{"formula": "amorphous ternary oxide containing gallium and zinc in a mole ratio of 1 to 1", "case": "Ga atom (bonded to 4 O; 2.92 Å from the defect) at interstitial H (charge +1; as a hydroxyl; nearest metals Zn at 2.3 Å, Ga at 2.6 Å, Ga at 2.6 Å, Zn at 2.6 Å and Zn at 2.7 Å)", "xc": "LAK on r²SCAN geometries", "remark": "such values missed their lab check; a learned potential made the glass", "quadrupole coupling C_Q of ⁷¹Ga [MHz]": 9.9}
{"formula": "amorphous ternary oxide containing indium and gallium in a mole ratio of 1 to 5", "case": "Ga atom (bonded to 5 O; 3.85 Å from the defect) at interstitial H (charge -1; as a hydroxyl; nearest metals Ga at 2.6 Å, In at 2.7 Å, Ga at 2.8 Å, Ga at 3.1 Å and Ga at 3.2 Å)", "xc": "r²SCAN", "remark": "such values missed their lab check; a learned potential made the glass; metals trap two of the electrons, and in HSE06 such forms are almost never as stable as charge +1; includes a lasting rearrangement of the glass", "quadrupole coupling C_Q of ⁷¹Ga [MHz]": 14.0, "field-gradient asymmetry η": 0.46}